ωB97M-V//r2SCAN+rVV10 predicts that the reaction Cu* + PEt3(g) → Cu(PEt3)* at a top Cu atom (originally bonded to 3 Cl) on (110)-oriented CuCl surface (1.60 nm² surface cell) (remark: not checked against measurements; the whole slab distorted, so it may not be the real surface) has a reaction energy of the ligand's uptake of -1.62 eV.
r2SCAN+rVV10 gives the reaction La(SCH3)* + Cl* + CH3SH(g) → La(SCH3)2* + HCl(g) at a top La atom (originally bonded to 8 Cl) on (10-10)-oriented LaCl3 surface (1.96 nm² surface cell) (remark: not checked against measurements) a reaction energy of the ligand's uptake of 0.44 eV.
rev-vdW-DF2//r2SCAN+rVV10 gives the reaction Zr(NMe2)3* + F* + Ga(NMe2)3(g) → Zr(NMe2)4* + GaF(NMe2)2(g) at a top Zr atom (originally bonded to 6 F) on amorphous ZrF4 (1.39 nm² surface cell) (remark: not checked against measurements; a state may be metastable; one site of one small amorphous model) a reaction energy of the ligand's uptake of 1.31 eV.
r2SCAN+rVV10 gives the reaction AlBr* + F* + HBr(g) → AlBr2* + HF(g) at a top Al atom (originally bonded to 3 F and 3 O) on fluorinated α-Al2O3(0001), θ(F) = 10.2 nm⁻² (rebuilt surface geometry, in-plane cell area 1.37 nm²) (remark: not checked against measurements; the surface has many rebuilt forms, and lower ones may exist) a reaction energy of the ligand's uptake of 0.51 eV.
RPBE//r2SCAN+rVV10 predicts that the reaction Sn* + N2H4(g) → Sn(N2H4)* at a top Sn atom (originally bonded to 5 O and 1 F) on rutile SnO2(110) fluorinated to a coverage of 9.3 F atoms/nm² (1.29 nm² surface cell) (remark: not checked against measurements; a state may be metastable; sensitive to the slab's thickness) has a reaction energy of the ligand's uptake of -0.24 eV.
RPBE//r2SCAN+rVV10 predicts that the reaction Pd* + PEt3(g) → Pd(PEt3)* at a top Pd atom (originally bonded to 4 Cl) on α-PdCl2(110) slab (1.55 nm² surface cell) (remark: not checked against measurements) has a reaction energy of the ligand's uptake of -0.73 eV.
rev-vdW-DF2//r2SCAN+rVV10 predicts that the reaction Zr(py)* + pyridine(g) → Zr(py)2* (py = pyridine) at a top Zr atom (originally bonded to 6 F; already out on the surface, 6.4 Å from its lattice site) on ZrO2(-111) (monoclinic, fluorinated surface, 18.0 F/nm²) (rebuilt surface geometry, in-plane cell area 1.33 nm²) (remark: not checked against measurements; crowded by its periodic images; includes a rearrangement of the surface; the surface has many rebuilt forms, and lower ones may exist; the surface is metastable, as it has a lower form) has a reaction energy of the ligand's uptake of -1.59 eV.
r2SCAN+rVV10 predicts that the reaction Al(SCH3)2* + F* + CH3SH(g) → Al(SCH3)3* + HF(g) at a top Al atom (originally bonded to 6 F) on α-AlF3(01-12) at its sixfold site (1.92 nm² cell) (remark: not checked against measurements; a state may be metastable) has a reaction energy of the ligand's uptake of 1.97 eV.
r2SCAN+rVV10 gives the reaction In(OH)* + F* + H2O(g) → In(OH)2* + HF(g) at a top In atom (originally bonded to 6 F) on (01-12)-oriented InF3 surface (1.17 nm² surface cell) (remark: not checked against measurements) a reaction energy of the ligand's uptake of 0.15 eV.
RPBE//r2SCAN+rVV10 predicts that the reaction Ga(OCH3)* + F* + CH3OH(g) → Ga(OCH3)2* + HF(g) at a top Ga atom (originally bonded to 3 N and 3 F) on GaN(0001) with 0.75 ML F (relative to top-layer Ga) (1.40 nm² surface cell) (remark: not checked against measurements; the polar slab has an unscreened field) has a reaction energy of the ligand's uptake of 0.13 eV.
r2SCAN+rVV10 gives the reaction Ga(OCH3)* + F* + CH3OH(g) → Ga(OCH3)2* + HF(g) at the added Ga atom (originally bonded to 6 F) on GaF3(01-12) with one added GaF3 unit (2.01 nm² cell) (remark: not checked against measurements; a state may be metastable) a reaction energy of the ligand's uptake of -0.18 eV.
RPBE//r2SCAN+rVV10 gives the reaction LaCl3* + pyridine(g) → LaCl3(py)* (py = pyridine) at a top La atom (originally bonded to 6 O) on pristine (0001) facet of h-La2O3 (1.20 nm² surface cell) (remark: not checked against measurements; a state may be metastable) a reaction energy of the ligand's uptake of 0.68 eV.
HSE06-D3(BJ)//r2SCAN+rVV10 gives the reaction HfH2* + F* + SiH4(g) → HfH3* + SiH3F(g) at a top Hf atom (originally bonded to 6 F) on amorphous HfOF2 (1.39 nm² surface cell) (remark: not checked against measurements; one site of one small amorphous model) a reaction energy of the ligand's uptake of 0.26 eV.
RPBE//r2SCAN+rVV10 gives the reaction Li* + THF(g) → Li(THF)* at a top Li atom (originally bonded to 5 F) on (100)-oriented LiF surface (1.18 nm² surface cell) (remark: not checked against measurements) a reaction energy of the ligand's uptake of 0.11 eV.
HSE06-D3(BJ)//r2SCAN+rVV10 gives the reaction Hf(CF3COO)2* + Cl* + CF3COOH(g) → Hf(CF3COO)3* + HCl(g) at a top Hf atom (originally bonded to 4 O and 3 Cl) on chlorinated monoclinic HfO2(-111), with 9.2 Cl per nm² (1.31 nm² cell) (remark: not checked against measurements; includes the strain of a crowded layer; may include a rearrangement of the surface) a reaction energy of the ligand's uptake of -0.23 eV.
HSE06-D3(BJ)//r2SCAN+rVV10 gives the reaction Zr(C2H5)3* + F* + C2H6(g) → Zr(C2H5)4* + HF(g) at a top Zr atom (originally bonded to 6 F) on β-ZrF4(-111) (1.80 nm² cell) (remark: not checked against measurements) a reaction energy of the ligand's uptake of 2.66 eV.